DFT results

Cr23C6 in Fm-3m, Cr-site Ge (Ge_Cr) (12-fold site), 1/23 substitution
functional: optB88-vdW
remark: doubtful: it includes the strain energy of another functional's geometry
substitutional energy: -0.45 eV

stannite-type Cu2CdSiTe4, Cd-site Ru (Ru_Cd), 1/4 substitution
functional: r²SCAN+rVV10
remark: doubtful: it includes the strain energy of another functional's geometry
substitutional energy: 2.41 eV

MgScCrS4 in Imma, Sc-site Zr (Zr_Sc), 1/4 substitution
functional: r2SCAN meta-GGA
substitutional energy: 1.19 eV

Ag5SbS4 in Cmc21, Pb substituting for Sb, 1 in 4
functional: r²SCAN+SOC
remark: doubtful: it includes the strain energy of another functional's geometry
substitutional energy: 0.19 eV

geikielite (MgTiO3) in R-3, In substituting for Mg, 1 in 8
functional: AM05
remark: doubtful: it includes the strain energy of another functional's geometry
substitutional energy: 4.08 eV

Pd2AuGa2 in P4/mbm, Cd substituting for Au, 1 in 6
functional: BEEF-vdW
remark: doubtful: it includes the strain energy of another functional's geometry
substitutional energy: -0.11 eV

SrSnO3 (strontium stannate) in Imma, Sr-site Y (Y_Sr), 1/6 substitution
functional: optB88-vdW
remark: doubtful: it includes the strain energy of another functional's geometry
substitutional energy: -1.06 eV

SrCa2ZnN in Pmmm, Sr-site Na (Na_Sr), 1/6 substitution
functional: optB88-vdW
remark: doubtful: it includes the strain energy of another functional's geometry
substitutional energy: 1.00 eV

theta-tantalum nitride in P-6m2, Ta-site Ir (Ir_Ta), 1/18 substitution
functional: DFT (PBEsol)
substitutional energy: 4.68 eV

ZrWCoSi2 in I-4m2, Mo substituting for W, 1 in 5
functional: DFT (PBEsol)
substitutional energy: -0.42 eV

PuPt5 in F-43m, Pt-site Pd (Pd_Pt) (6-fold site), 1/20 substitution
functional: DFT (PBEsol)
remark: not the ground state
substitutional energy: 0.17 eV

Ga2AlAsSb2 in P2, Sb-site Ge (Ge_Sb) (site 3 of 3), 1/8 substitution
functional: mBEEF
remark: doubtful: it includes the strain energy of another functional's geometry
substitutional energy: 0.77 eV

CoSe, S substituting for Se in a sheet, 1 in 18
functional: DFT-LDA
remark: doubtful: it includes the strain energy of another functional's geometry
substitutional energy: -0.84 eV

VCo3 in Pm-3m, vanadium-site Fe (Fe_V), 1/8 substitution
functional: BLYP
remark: doubtful: it includes the strain energy of another functional's geometry
substitutional energy: 0.30 eV

alpha-tin monosulfide, Re on the Sn site, 1/16 substitution
functional: TM
remark: doubtful: it includes the strain energy of another functional's geometry
substitutional energy: 3.94 eV

Ta4V2Si5 in C2/c, Si-site As (As_Si) (next to 3 Si, 5 Ta and 2 V), 1/20 substitution
functional: DFT (PBEsol)
substitutional energy: 0.57 eV